With r2SCAN with the coupling to phonons, we obtain for ScHf₅ intermetallic (space group P6̄2m, No. 189) an electronic specific heat coefficient γ calculated with r2SCAN of 11.06 mJ/(mol K²).
With r2SCAN, we obtain for the (114) face of manganese cobalt germanide MnCoGe₄ (space group I4/m, No. 87) a work function of 4.4 eV.
Calculations on Pb2CdTeO6 (space group C2/c) with r2SCAN yield a mass per unit volume of 8.83 g/cc, an E_hull (compound itself excluded from the hull) of 5 meV per atom and an atomisation energy per atom of 3.88 eV/atom. In experiments on Pb2CdTeO6 (monoclinic), the density is 8.932 g/cm³ (calculated from X-ray cell).
With r2SCAN, we obtain for V8Ni (space group I4/mmm) a G of 58 GPa and a Young's modulus of 158 GPa.